With ωB97X-D3(BJ), we obtain for gaseous MnCp(CO)2(CNMe)⁻ (doublet, anion of: dicarbonyl(cyclopentadienyl)(methyl isocyanide)manganese) (remark: the ion is at best metastable) a minimum center–ligand bond length r(Mn–C) of 1.756 angstrom, a max. central atom-ligand distance d(Mn-C) of 2.235 angstrom, a smallest ∠(C–Mn–C) of 90 deg, a widest angle at manganese between two Mn–C bonds of 93 deg, a θ_min(C–Mn–Cp) of 122 deg and a largest C–Mn–Cg angle (Cg = Cp ring centroid) of 126 deg. With ωB97X-D3(BJ), we obtain for gaseous MnCp(CO)2(NH3) (name: amminedicarbonyl(cyclopentadienyl)manganese) a minimum center–ligand bond length r(Mn–C) of 1.785 angstrom, a max. central atom-ligand distance d(Mn-C) of 2.169 angstrom, a Mn–N distance of 2.095 angstrom, a θ(C–Mn–C) of 93 deg, an angle at Mn between C and the center of the Cp ring of 123 deg and a C–Mn–N angle of 94 deg. Calculations on gaseous MnCp(CO)(NCMe) (name: (acetonitrile)(carbonyl)(cyclopentadienyl)manganese) with ωB97X-D3(BJ) (remark: a ground state's spin is unsure) yield a minimum center–ligand bond length r(Mn–C) of 1.785 angstrom, a max. central atom-ligand distance d(Mn-C) of 2.218 angstrom, a Mn–N distance of 1.966 angstrom, an angle at Mn between C and the center of the Cp ring of 128 deg, a C–Mn–N angle of 99 deg and a θ(Cp-Mn-N) of 133 deg.